Compound, Functional, Remark, n-type Schottky barrier [eV], p-type Schottky barrier [eV]
TaB2(10-11)/WSe2(0001) stack, r2SCAN+rVV10 with HSE06 band edges, this method failed a lab check: a barrier's change between two metals on one substrate, 0.46, 0.95